{"compound": "Br₄ORe", "space_group": "I4/m", "method": "r2SCAN+rVV10", "average Bader volume of Re [Å³]": 12.3, "average Bader volume of O [Å³]": 12.1, "average Bader volume of Br [Å³]": 32.2}